{"compound": "surface reaction HCOOH_ads → CHOH_ads + O_ads on Mo(110) with 6.2 × 10¹⁴ cm⁻² of preadsorbed O", "system": "1.12 nm² of surface per periodic cell", "method": "harmonic transition-state theory on RPBE//rev-vdW-DF2", "remark": "the barrier may be too high, as the path starts above the reactants' lowest state", "log10(k_rev/s⁻¹) at 300 °C, per site at unit coverages": 3.0}